First-principles data

Calculations on the point defect N_O (2-fold site) in SrAl2Ge2O8 (No. 147) (1 in 24) with DFT-HSE06 (remark: doubtful: it includes the strain energy of another functional's geometry) yield a ΔE_sub of 5.31 eV. Calculations on the point defect O_N in Sr4CaB3N6 (No. 229) (1 in 12) with DFT-PBEsol yield a DOS within ~0.4 eV of EF of 0.151 states/eV per atom. With PBEsol+SOC, we obtain for a Mn2Ga2Sn(0001) slab (No. 164) (5.0 Å film) a calculated energy gap of 0.00 eV. Calculations on PbCuAsF (No. 129) with DFT (LDA) yield a DOS within ~0.4 eV of EF of 0.333 states/eV per atom. With DFT-PBEsol, we obtain for LiScAuAl (F-43m) an incompressibility of 100 GPa. Calculations on CaHf3N (No. 166) with DFT-PBEsol yield a mean atomic volume of 18.7 Å^3/atom. With DFT-HSE06, we obtain for a CaPd2Sn(100) slab (No. 33) (7.5 Å film) (remark: doubtful: it includes the strain energy of another functional's geometry) a surface formation energy of 0.96 J/m^2. Calculations on a (001) slab of germanium ditelluride (GeTe2) (about 12 Å thick, with S for the outermost Te) with DFT-PBEsol yield an electron affinity χ of 4.81 eV. Calculations on the point defect Se_Ga in TlSe-type InGaTe2 (1 in 8) with DFT (LDA) yield a ΔE_sub of 1.74 eV. Calculations on the point defect Co_Zr[0] in Hf2Zr2Co2In5 (No. 10) (33-atom cell, from the pure elements) with DFT-r2SCAN (remark: doubtful) yield a formation enthalpy of 2.27 eV. With MACE-MPA-0 (machine-learned potential), we obtain for Zr3Zn2O (No. 213) a minimum optical phonon frequency ω_min at the Γ point (imaginary modes negative) of 83.37 cm^-1. Calculations on the point defect Cd_In (next to 12 In) in In7Al (No. 225) (1 in 28) with DFT-PBEsol (remark: doubtful) yield a DOS within ~0.4 eV of EF of 0.559 states/eV per atom. Calculations on Ti4RuFe3 (No. 123) with SevenNet-0 (machine-learned potential) yield a minimum optical phonon frequency ω_min at the Γ point (imaginary modes negative) of 53.53 cm^-1. With rev-vdW-DF2, we obtain for Ni3Sn7 (Im-3m) (remark: doubtful) a DOS within ~0.4 eV of EF of 0.504 states/eV per atom. Calculations on a Ta4CoAl(101) slab (No. 124) (7.8 Å film) with DFT-PBEsol yield a DOS within ~0.2 eV of EF of 1.030 states/eV per atom. With optB88-vdW, we obtain for a SrPd4Bi2(100) slab (No. 136) (12.3 Å film) (remark: doubtful: it includes the strain energy of another functional's geometry) a surface formation energy of 0.69 J/m^2.